Calculated properties

[RPBE] Ag diffusion in bulk hcp Ru (remark: the same calculation in r2SCAN missed its lab check): activation energy for diffusion (including any defect formation energy) = 4.45 eV
[HSE06 at r2SCAN's lattice] rutile GeO2, aluminum–hydrogen complex (Al_Ge–H_i), charge 0, C1 symmetry, local vibrational mode: the 3rd highest of 4, a bend or wag of H across its bond to O (remark: may lie within the host's longitudinal optical band): harmonic vibrational frequency = 895 cm-1
[HSE06 ΔSCF on r2SCAN+rVV10 geometries] non-crystalline InGaZnO4 carrying 6.9 OH per nm² of surface, surface O atom (bonded to Zn and Ga, and to Ga of the adsorbate; 0.5 Å below the adsorbate-free surface's top heavy atom) beside intact adsorbed Ga(NMe2)3, coverage 0.86 per nm² (remark: its lab check passed, but had no case like this; one small patch, and a learned potential made the glass; the surface is metastable, as it has a lower form; a bond of the surface opens): E_B(O 1s) (adsorbate-free surface E_vac = 0, calibrated to one experimental line) = 535.03 eV, O 1s relative binding energy (substrate line set to zero) = 0.49 eV
[r2SCAN+rVV10 in VASP] CO2 adsorbed on the clean Cu(100) surface, coverage 0.99 per nm², intact (remark: this method missed its lab check): energy of adsorption, negative when adsorption is favorable = -0.23 eV
[binary-encounter-Bethe (BEB) theory on G0W0 levels//ωB97X-D3(BJ)] gaseous InMe3, name: trimethylindium (TMIn) (remark: not checked against measurements): total ionisation cross section σ_ion for 10 eV electrons = 0.234 Å², total ionisation cross section σ_ion for 12 eV electrons = 0.878 Å², total ionisation cross section σ_ion for 15 eV electrons = 2.46 Å², total ionisation cross section σ_ion for 20 eV electrons = 5.81 Å², total ionisation cross section σ_ion for 30 eV electrons = 10.4 Å², total ionisation cross section σ_ion for 50 eV electrons = 14.1 Å²
[rev-vdW-DF2//r2SCAN+rVV10] fluorinated ZnO(10-10) in the wurtzite structure, 11.9×10¹⁴ F/cm², ligand transfer F* + ZrCl4 → Cl* + ZrFCl3, which hands Cl to a top Zn atom (originally bonded to 4 F and 1 O), 1.34 nm² cell (remark: not checked against measurements; other bonds change too; the surface is metastable, as it has a lower form): adsorption energy before reaction (negative if bound) = -1.69 eV
[PBEsol ΔSCF on r2SCAN+rVV10 geometries] Al(111) (clean surface), surface Al atom (bonded to 7 Al, and to F of the adsorbate; 0.3 Å above the adsorbate-free surface's top heavy atom) beside intact adsorbed WF6, coverage 0.91 per nm² (remark: its lab check passed, but had no case like this; partly dissociated, with a bond stretched by over 18%; at best metastable, as a reacted form is lower): Al 2p3/2 core-level binding energy relative to E_F (calibrated against one experimental peak) = 73.23 eV, Al 2p3/2 relative binding energy (substrate line set to zero) = 0.58 eV
[HISS] interstitial In near the interface of amorphous HfO2 on amorphous In3GaZn2O8, 1.0 Å into the amorphous HfO2 from interface 1, bonded to 4 O at charge +3, bonded to 1 In + 3 O at charge +1 (remark: one site in one model; a metastable level in HSE06; includes a wider rearrangement of the stack; not converged with the cell's size; the same calculation in HSE06 missed its lab check): E_t − E_v (+3/+2), a-In3GaZn2O8 = 2.74 eV, E_t − E_v (+2/+1), a-In3GaZn2O8 = 1.82 eV
[LAK on r2SCAN geometries] amorphous oxide of In and Zn in the atomic ratio 5:1, In atom (bonded to 6 O; 3.34 Å from the defect) at interstitial H (charge -1; as H on metal; nearest metals Zn at 1.8 Å, In at 2.0 Å, In at 3.3 Å, In at 3.3 Å and In at 3.4 Å) (remark: such values missed their lab check, which had only other elements; a learned potential made the glass; usually not the lowest form at this charge): C_Q(¹¹⁵In) = -323 MHz
[optB86b-vdW on r2SCAN geometries] AlSc [Pm-3m], vacancy-assisted zirconium migration, on Sc's site, paired with a vacancy of Sc (remark: the same calculation in r2SCAN missed its lab check; the whole cell distorts, so it may depend on the cell's size): diffusion activation energy at constant vacancy concentration = 1.49 eV
[HSE06-D3(BJ) on r2SCAN+rVV10 geometries] an antiparallel bilayer of GaSe-type AlSe on SnS2 in AbC BaaB stacking, sites lettered from the bottom, anions in capitals, strained to a common lattice (remark: not checked against measurements): electrostatic potential of the top vacuum region relative to the bottom one = 35.1 mV
[HSE06//r2SCAN+rVV10] hydroxylated bixbyite Y2O3(111), with 3.1 bridging OH per nm², after adsorbing 4.1 HCl per nm², removal of one surface atom as YCl3(g), 1.94 nm² cell (remark: not checked against measurements; a rebuilt layer, which a real surface needn't reach; an upper bound): E_removal (easiest site found, any ligands from the surface) = 6.01 eV
[HSE06 on r2SCAN geometries] amorphous-phase Ga2O3, O atom (bonded to 3 Ga at 1.84 to 2.00 Å) (the 3rd highest in coupling of 3 such), defect-free, quenched sample 6 (remark: such values missed their lab check; a learned potential made the glass): ¹⁷O NMR quadrupolar coupling parameter C_Q = 5.25 MHz
[rev-vdW-DF2] bilayer of BiTeCl (Cl-Bi-Te from the bottom) on BiTeCl (Te-Bi-Cl from the bottom) in AbC AcB stacking, sites lettered from the bottom, anions in capitals (remark: not checked against measurements): electrostatic potential of the top vacuum region relative to the bottom one = -46.0 mV, rigid-layer shear mode frequency = 14.9 cm-1, rigid-layer breathing mode frequency = 23.0 cm-1, change in average atomic-site electrostatic potential from the bottom layer to the top layer = -47.1 mV
[r2SCAN] amorphous oxide of Ga and Zn in the atomic ratio 1:1, O atom (bonded to 4 Zn; 2.83 Å from the defect) at an O vacancy (charge +2; the missing O was bonded to 2 Ga and 2 Zn; nearest metals Ga at 1.9 Å, Zn at 2.2 Å, Zn at 2.3 Å, Ga at 3.3 Å and Zn at 3.6 Å) (remark: such values missed their lab check; a learned potential made the glass; includes a lasting rearrangement of the glass): ¹⁷O NMR quadrupolar coupling parameter C_Q = 3.76 MHz, quadrupole asymmetry parameter η = 0.73
[LAK on r2SCAN geometries] amorphous In-Ga-Zn-O (In:Ga:Zn = 5:1:3), O atom (bonded to 4 In; 3.03 Å from the defect) at an O vacancy holding one H (charge -1; as H on metal; the missing O was bonded to 2 In and 2 Zn; nearest metals In at 1.6 Å, In at 2.0 Å, Zn at 2.1 Å, Zn at 3.2 Å and Zn at 3.5 Å) (remark: such values missed their lab check; a learned potential made the glass; metals trap two of the electrons, and in HSE06 such forms are almost never as stable as charge +1): ¹⁷O NMR quadrupolar coupling parameter C_Q = -2.31 MHz
[LAK] La on Si's site in a stack of amorphous SiO2 between TaN(001) electrodes with 4.0 more O per nm², 9.6 Å from the electrode's outer plane at interface 1, in the amorphous SiO2, at a site bonded to 4 O, 8.0×10¹³ per cm² (remark: one site in one model; the defect moves or rebonds away from this site): charge state q(E_F = E_F,electrode) = -1 e, ΔN_Bader of the electrode due to the defect (positive for electrons gained) = -0.41, Bader effective charge of the La atom (negative = electrons gained) = 2.24 e
[rev-vdW-DF2//r2SCAN+rVV10] ZnF2(101) slab, reaction Zn* + 2 F* + HCl(g) → Zn vacancy + ZnFCl(g) + HF(g) at a top Zn atom (originally bonded to 5 F), 1.32 nm² cell (remark: r2SCAN+rVV10 missed its lab check on which materials etch): energy of the overall reaction per atom removed = 2.38 eV
[r2SCAN+rVV10] rhombohedral Sb2Te3 [R-3m], Br on Te's site, on the 3a site with 6 Sb neighbours at a mean 3.17 Å: Bader charge of the Br atom in charge state +1 = -0.58 e
[PBEsol on HSE06 geometries] ordered Hf0.5Zr0.5O2 [Pc], lanthanum substitutional on zirconium, polar orthorhombic phase, Hf and Zr in alternate (001) planes, charge +1, spin 1, about C1 symmetry, nucleus: Hf with 7 O at 2.02 to 2.27 Å, 8.31 Å from the atom with the most spin (remark: a lower, rearranged state exists; the defect's images may have set the spin's place): Voronoi atomic spin population ρ = 0.007 electrons
[ωB97M-V/C-PCM//B3LYP-D4] the aqueous cleavage of the Nb-N bond of NbO(OH)2-NHNbO(OH)2 (a cluster model of the oxidised surface of a nitride of Nb) by HCl, 3 further explicit waters, etchant at 1 mol/L, its parts already together, a path on which the metal first binds the new group (remark: this method missed its lab check; the metal has fewer neighbors than in many solids, so may react far more easily than its film; the metal may hold too few waters; ωB97M-V's barriers on metals are below measured ones; forms with a further bridge, which can be much lower, were left out): Δ‡G at 25 °C (greatest increase from the reactants or any preceding local minimum) = 31.5 kJ/mol, log10 of the Eyring rate constant per bond (s⁻¹) at 25 °C and 1 M preassociated etchant = 7.3
[r2SCAN] amorphous In-Ga-Zn-O (In:Ga:Zn = 2:1:2), O atom (bonded to 1 In and 3 Zn; 3.59 Å from the defect) at an O vacancy (charge +2; the missing O was bonded to 1 In, 1 Ga and 1 Zn; nearest metals Zn at 2.7 Å, Zn at 2.7 Å, Ga at 2.8 Å, In at 3.1 Å and Ga at 3.6 Å) (remark: not checked against measurements; a learned potential made the glass; includes a lasting rearrangement of the glass; without the cell's charged background, about 0.2 eV higher per unit of positive charge; with the core hole its sign may differ): initial-state ΔBE(O 1s) vs. the O mean in the defect-free film = 0.07 eV, defect-induced initial-state shift in the O 1s binding energy of the same atom = -0.04 eV
[HSE06] interstitial N near the interface of SiO2 on Si3N4, 3.1 Å into the amorphous Si3N4 from interface 1, bonded to 1 N + 2 Si at charge +1, bonded to 3 Si at charge -3 (remark: one site in one model): spin-only total magnetic moment of the supercell, charge state -2 = 1 Bohr magnetons, nearest-neighbour distance of the N atom (N–Si), q = -2 = 1.726 Å, q_IAO(N), charge state -2 = -1.10 e, highest Hirshfeld atomic spin density, on N, q = -2 = 0.45 Bohr magnetons
[r2SCAN ΔSCF on r2SCAN+rVV10 geometries] clean β-Si3N4(0001) surface, surface N atom (bonded to 2 Si, and to C of the adsorbate; 0.3 Å below the adsorbate-free surface's top heavy atom) beside intact adsorbed Ru(EtCp)2, coverage 0.67 per nm² (remark: its lab check passed, but had no case like this; the surface is metastable, as it has a lower form; partly dissociated, with a bond stretched by over 18%): E_B(N 1s) (adsorbate-free surface E_vac = 0, calibrated to one experimental line) = 402.85 eV, N 1s relative binding energy (substrate line set to zero) = 0.21 eV, ΔBE_initial(N 1s) vs. substrate peak = 0.18 eV, N 1s core-level shift from the substrate line (final-state part only) = 0.03 eV